{"formula": "AlBr3 (aluminum bromide)", "sg": "C2/m", "case": "two-dimensional structure, number of layers: 1", "xc": "r2SCAN+rVV10", "computed minimum direct band gap [eV]": 4.714}
{"formula": "AlAsInP", "sg": "R3m", "case": "neutral point defect O_i, 28-site supercell", "xc": "PBE+D3(BJ)", "computed largest energy gap near the Fermi level [eV]": 0.859, "computed highest occupied to lowest unoccupied eigenvalue gap [eV]": 0.859}
{"formula": "InS (indium sulfide)", "sg": "P63/mmc", "case": "two-dimensional structure, 3L", "xc": "PBE0@PBE", "computed Eg [eV]": 2.56, "expt.": "bulk InS (orthorhombic, Pnnm): band gap = 1.9 eV"}
{"formula": "ordered Hf0.5Ti0.5O2", "sg": "I-4m2", "case": "(100)-oriented surface, thickness t = 3.9 Å", "xc": "HSE06", "E_vac − E_CBM [eV]": 2.85}
{"formula": "r-BN", "sg": "R3m", "case": "sheet, 2 layers", "xc": "rev-vdW-DF2", "remark": "doubtful", "ionization potential (IP) [eV]": 5.91}
{"formula": "ordered SnSe0.5S1.5", "case": "neutral point defect S_Sn (next to 4 S and 2 Se) in a sheet, 36-atom supercell, elemental reference states", "xc": "PBE", "formation energy [eV]": 2.70}
{"formula": "zinc-blende CZr", "xc": "r²SCAN", "unit-cell edge length a [Å]": 5.090}
{"formula": "ordered HgSe0.4Te0.6", "sg": "Imm2", "case": "(100)-oriented surface, thickness t = 6.9 Å", "xc": "PBE", "E_surf [J m-2]": 0.13}
{"formula": "C6MoSi2Ti3", "sg": "C2", "xc": "PET-MAD-S 1.6 (machine-learned potential)", "formation energy per atom [eV per atom]": -0.11}
{"formula": "CdTiO3 (cadmium titanium oxide)", "sg": "Imma", "case": "neutral point defect V_Cd, 40-site supercell", "xc": "PBE", "remark": "doubtful: the moment doesn't fit the electron count, so bands are partly filled on this k-mesh", "cell spin magnetic moment [μ_B]": 1.859, "largest on-site spin moment [μ_B]": 0.135}
{"formula": "Br3ClK2Pd", "sg": "Amm2", "xc": "LDA", "CBM effective mass [m₀]": 0.73}
{"formula": "LuBi", "case": "(001) film, about 12 Å thick", "xc": "WC", "electronic density of states near the Fermi level (within about 0.2 eV) [states/eV per atom]": 0.141}